Computed values

| compound | symmetry | system | functional | remark | surface energy per unit area [J m-2] |
|---|---|---|---|---|---|
| Ti-Al-Pb compound Ti₅AlPb₂ | I4/mcm, No. 140 | (100) facet, slab thickness = 10.6 Å | r²SCAN+SOC | doubtful: it includes the strain energy of another functional's geometry | 1.5 |